PtNi2CuAl4 [Pmmm], neutral Cu-on-Al antisite, 32-atom cell, from the pure elements; DFT (PBEsol); formation energy 0.9 eV
zirconium indium boride Zr$_{3}$InB [Pm$\bar{3}$m], $\mathrm{V_{B}}^{0}$ defect, supercell size: 35 atoms; DFT (r2SCAN); DOS near E$_{F}$ (about ±0.4 eV) 0.664 states/eV per atom
magnesium mercury telluride MgHg$_{3}$Te$_{4}$ [Pmn2$_{1}$], $\mathrm{Te_{Hg}}^{0}$ defect (site 2 of 2), supercell size: 32 atoms; hybrid DFT (HSE06); mean outward displacement of first-shell atoms from the defect site 0.184 angstrom; largest displacement of a host atom 0.296 angstrom
Bi$_{4}$SeTe$_{5}$ [C2/m], (010) face, film thickness 6.5 Å; HSE12; EA 4.1 eV